DFT results

Crystal	Space group	System	Method	Remark	Result
amorphous GaZnO_x (Ga/Zn = 1/1)	-	Zn atom (bonded to 4 O; 3.22 Å from the defect) at an O vacancy (charge 0; the missing O was bonded to 3 Ga; nearest metals Ga at 1.5 Å, Ga at 1.7 Å, Ga at 2.7 Å, Zn at 3.1 Å and Zn at 3.2 Å)	r²SCAN	such values missed their lab check; a learned potential made the glass	electric quadrupole interaction constant C_Q(⁶⁷Zn) -25.7 MHz; asymmetry parameter of the nuclear quadrupole interaction 0.66
bare (001) surface of monoclinic WO3	-	etch step NF3(g) → 2 F (each on 1 W) + NF (on 1 O) (NF3 breaking its N-F bond), 1.08 nm² cell	RPBE//r2SCAN+rVV10	not checked against measurements	pre-reaction adsorption energy, negative for a bound state 0.33 eV; reaction energy relative to the separated reactants -0.80 eV
t-ZrO2 (space group P42/nmc) with uncompensated vacancies on 3.12% of the O sublattice	-	clamped to the polar phase's (001) plane at 0% biaxial strain, in its own lowest orientation, Zr32O62 cell	HSE06 on r2SCAN+rVV10 geometries	not checked against measurements	calculated bandgap (counting any defect levels) 1.9 eV
a-HfO2 (6.7 OH/nm²)	-	reaction MoCl5 → MoCl4* + Cl* at a full inhibitor layer of ethanol (bound by EtOH + OH* → C2H5O* + H2O; 5.9 per nm²), less one molecule per cell,, 1.19 nm² cell	r2SCAN+rVV10	not checked against measurements; its electronic state is in doubt; one patch of a glass that a learned potential made	activation energy E_a referenced to the adsorbed state 1.76 eV
the gas-phase dissociation CrBr2 → CrBr + Br	-	-	PBE0-D3(BJ)//ωB97X-D3(BJ)	not checked against measurements	D_0 3.14 eV
the gas-phase ligand exchange Al(CH3CH(CH3)O)(CH3)2 + Zn(C2H5)2 → Al(CH3CH(CH3)O)(C2H5)(CH3) + Zn(C2H5)(CH3)	-	-	ωB97M-V//ωB97X-D3(BJ)	not checked against measurements	298 K reaction enthalpy -2.5 kJ/mol; Gibbs free energy change for the reaction at 100 °C and 1 bar -1.9 kJ/mol; Gibbs free energy change for the reaction at 200 °C and 1 bar -1.7 kJ/mol; Gibbs free energy change for the reaction at 300 °C and 1 bar -1.5 kJ/mol; Gibbs free energy change for the reaction at 400 °C and 1 bar -1.3 kJ/mol
gaseous MnOCl2	-	name: dichlorooxomanganese	PBE0-D3(BJ)//ωB97X-D3(BJ)	not checked against measurements	ionisation energy (vertical) 10.79 eV; adiabatic ionisation potential (AIP) for forming the rearranged cation 10.25 eV; vertical electron affinity 2.81 eV; adiabatic electron affinity 3.41 eV; vertical electron detachment energy of the anion 4.24 eV
the reaction RhCl3* + SiCl3* → RhCl2* + SiCl4* on Si-terminated MnP-type RhSi(011) (axes b < a < c)	-	-	harmonic transition-state theory on RPBE//rev-vdW-DF2	further bonds break past the saddle	log10 k_fwd (s⁻¹ per site, unit coverages) at 200 °C 0.4; log10 k_fwd (s⁻¹ per site, unit coverages) at 300 °C 2.6; log10 k_fwd (s⁻¹ per site, unit coverages) at 400 °C 4.1; log10 of the reverse reaction rate per site in s⁻¹ at unit coverages and 300 °C 3.2
NiAl	Pm-3m	Ag solute, rich limits set by the pure elements or spontaneous vacancies, ignoring other compounds	PBEsol on r2SCAN geometries	the same calculation in r2SCAN missed its lab check; this route is in doubt	activation energy for Ni-vacancy-mediated diffusion at equilibrium under Ni-rich conditions, referenced to the most stable site 4.96 eV; equilibrium E_a for Ni-vacancy-assisted diffusion from the ground-state site, Al-rich 2.57 eV
anti-NiAs-type RhB	-	-	GGA-PBEsol	not checked against measurements	total Fermi surface area, summed over both spins 17.3 Å⁻²; ⟨v_F⟩ 8.36 ×10⁵ m/s; electronic density of states at the Fermi energy, N(E_F) 0.135 states/(eV atom)
vanadium and nitrogen co-doped monoclinic ZrO2 (P21/c) with cation-site and anion-site dopant fractions of 12.5% and 6.25% respectively	-	stress-free, one quasi-random Zr28V4O60N4 cell	r²SCAN	not checked against measurements	average high-frequency dielectric constant ε_∞ 5.19
reaction ZrCl3* → ZrCl2* + Cl* on Si-terminated ZrSi2(021) (axes c < a < b)	-	-	RPBE//rev-vdW-DF2	-	activation barrier relative to the adsorbed reactant 0.94 eV
zinc-blende GaP	F-43m	Sn on P's site, charge -1, no free-carrier scattering, 1e20 defects/cm³	PBEsol (partly with r2SCAN force constants) + T-matrix and Boltzmann transport	the same calculation in r2SCAN missed its lab check on dopants that give free carriers; the defect's scattering is probably a little low	decrease in the lattice contribution to the thermal conductivity at 300 K 63 %; defect contribution to the thermal resistivity at 300 K 18 m K/kW
a-SiO2 (4.1 OH/nm²)	-	C atom (in a molecule with no bond to the surface; bonded to 2 H, C and Si) of intact adsorbed Si(nPr)Cl3, coverage 0.69 per nm²	r2SCAN on r2SCAN+rVV10 geometries	one small patch, and a learned potential made the glass; the surface is metastable, as it has a lower form	ground-state q_Bader(C) -0.77 e; atoms-in-molecules (AIM) charge on C with the core vacancy present and its charge counted -1.43 e; increase in the adsorbate's Bader electron population with the core hole (an overestimate of the charge transfer) 0.06
gas-phase reaction GaCl3(C2H4) → GaCl3 + C2H4	-	-	a collision-limit estimate on ωB97M(2)//PBE0-D3(BJ)	not checked against measurements	upper-bound log10 k(p→∞) at 200 °C, with k in s⁻¹ 12.0; upper-bound log10 k(p→∞) at 300 °C, with k in s⁻¹ 12.8
strontium- and tin-codoped wurtzite GaN, with 8.33% and 8.33% of cation sites occupied, respectively	-	stress-free, one quasi-random Ga40Sr4Sn4N48 cell, uniform polarization reversal through the layered hexagonal structure	r2SCAN+rVV10	not checked against measurements	ferroelectric switching energy barrier 423.2 meV per formula unit; end-point energy difference of the switching path (final minus initial) at fixed dopant arrangement 11.8 meV per formula unit; switched charge density along c divided by two (P_s) 125.2 μC/cm²